First-principles data

formula  symmetry  system  method  remark  result
YbNiAl  P-62m  (10-10) surface, 17.1 Å film  r2SCAN+rVV10  doubtful  DOS within ~0.2 eV of E_F 1.579 states/eV per atom
BaIrP  Cmce  (001) surface, 3.8 Å film  r²SCAN  -  electron affinity χ 3.76 eV
Pt3Cu2  P-3m1  -  GGA-PBEsol  -  average volume per atom 13.8 Å^3/atom
Cd3S2Te(11-20) slab  P3m1  8.5 Å thick film  vdW-DF-cx  -  electron affinity χ 4.07 eV
ullmannite-type IrBiTe  -  neutral vacancy on the Te sublattice, 48-atom host supercell, chemical potentials taken from the elemental phases  PET-OMat-S (machine-learned potential)  -  defect formation energy 3.28 eV
MgMoF6  C2/m  S at the F position (site 1 of 2), 1-in-24 replacement  r2SCAN+D3(BJ)  -  unit cell dimension a 5.102 angstrom; unit cell dimension b 8.348 angstrom; cell parameter along the c axis 5.102 angstrom; ⟨d⟩ from the doped site to its 2 NNs 2.282 angstrom; relative variation of the volume per atom 4.425 %
A15 Nb3Ge  Pm-3n  Zn at the Nb position, 1-in-24 replacement  LDA  -  DOS within ~0.4 eV of E_F 0.920 states/eV per atom
Sr6Te2SeI6  C2/m  -  MACE-MPA-0+D3(BJ) (machine-learned potential)  -  VRH shear modulus G 9.42 GPa; VRH-averaged elastic modulus E 24.64 GPa; maximum phonon frequency at Γ (simulation cell) 154.3 cm^-1; excess enthalpy over a mechanical mixture of R-3m Sr2TeI2 and R-3m Sr2SeI2 4.003 meV/atom; ν_H 0.309
Nb2Sn3S7Se3  Cm  2D form, layer count 2  LDA  -  E_vac − E_VBM 5.82 eV
Ti2MnFePt2Ga2  P-4m2  Cr at the Mn position, 1-in-4 replacement  PBEsol+DMFT  -  largest lasting magnetic moment of any d shell in the paramagnetic regime 1.114 μB; max. instantaneous d moment 1.927 μB
delta-Pd2Al3  P-3m1  Cr at the Al position (6-fold site), 1-in-27 replacement  HSE  -  DOS within ~0.4 eV of E_F 0.220 states/eV per atom; spin polarization near the Fermi level 7.04 %; net spin magnetisation per cell 4.48 μB; largest local magnetic moment (spin contribution) 3.919 μB
SrZnSi  P63/mmc  (11-20) surface, 6.4 Å film  HSE  doubtful  electron affinity χ 3.53 eV
PbCdSnTe3  Imm2  -  GGA-PBEsol  without LO-TO splitting  highest-frequency Γ mode without LO–TO splitting 117 cm^-1
BaPt2Ga2  I4/mmm  -  r2SCAN+SOC  -  DOS within ~0.4 eV of E_F 0.508 states/eV per atom
CdHg3ZnSe5  Imm2  -  GGA-PBEsol  -  K_0 54 GPa
Pd8Bi3P  Cm  -  GGA-PBEsol  -  computed VBM–CBM gap 0.00 eV